Simulation summary

Q: What does B3LYP-D4/C-PCM give for the first transition state in the aqueous cleavage of the Ge-N bond of GeF3-NHGe(OH)3 (a cluster model of the oxidised surface of a nitride of Ge) by H2O2 (keeping its O-O bond) (3 further explicit waters, etchant at 1 mol/L, associative path; at this point: Ge-O forms)?
A: The r(Ge–N_leaving) is 1.793 angstrom, the imag. freq. (abs. value) is 61 cm⁻¹, the r(Ge–O, forming) is 3.296 angstrom and the forming bond–leaving group bond angle is 64 degrees.

Task: estimate the B3LYP-D4/C-PCM result for the fifth transition state in the aqueous cleavage of the Ge-N bond of GeF3-NH2 (a cluster model of the oxidised surface of a nitride of Ge) by H2O2 (keeping its O-O bond) (3 further explicit waters, etchant at 1 mol/L, associative path; at this point: Ge-N breaks and H transfer).
Answer: r(Ge–N_leaving) 2.818 angstrom and imag. freq. (abs. value) 157 cm⁻¹

Q: What does ωB97X-D3(BJ) give for gaseous Ge(hmds)(OH)⁺ (doublet, cation of: (bis(trimethylsilyl)amido)(hydroxo)germanium)?
A: The distance between Ge and N is 1.947 angstrom, the distance between Ge and O is 1.767 angstrom and the bond angle ∠(N–Ge–O) is 92 degrees.

Task: estimate the B3LYP-D4/C-PCM result for the first intermediate in the aqueous cleavage of the Ge-N bond of GeF3-NH2 (a cluster model of the oxidised surface of a nitride of Ge) by HF with H3O⁺ (3 further explicit waters, etchant at 1 mol/L, its parts already together, associative path; at this point: adduct).
Answer: r(Ge–N_leaving) 1.843 angstrom

Task: estimate the B3LYP-D4/C-PCM result for the first intermediate in the aqueous cleavage of the Ge-N bond of Ge(OH)3-NHGeH3 (a cluster model of germanium oxynitride) by H2O2 (keeping its O-O bond) (3 further explicit waters, etchant at 1 mol/L, associative path; at this point: adduct).
Answer: r(Ge–N_leaving) 2.049 angstrom